Simulation summary

When the band of the bend of SiH bonded to three Si (2 modes per cell) at the reacting site before the step Si-H* + SiMe3(NMe2) → Si-SiMe3* + HNMe2 on Si(100)-(2×1)-H phase with all dimers doubly occupied as H–Si–Si–H (cell covering 1.2 square nanometres) is calculated with rev-vdW-DF2 (remark: not checked against measurements), the infrared intensity (per cell, field normal to the surface) is 0.2 km/mol.

When the band of the Si-O stretch of OH bonded to Hf and Si (mixed with the motion of the slab's own bonds; one mode per cell) at the reacting site before the step Hf-O-H* + SiCl4 → Hf-O-SiCl3* + HCl (earlier: HfCl4 binds at O-H and loses Cl as HCl, then H2O replaces the grafted group's Cl with OH, releasing HCl (three times)) on hydroxylated (101) face of α-cristobalite SiO₂ with 4.9 OH nm⁻² present as single silanols (cell covering 1.6 square nanometres) is calculated with rev-vdW-DF2 (remark: not checked against measurements), the infrared intensity (per cell, field normal to the surface) is 20 km/mol.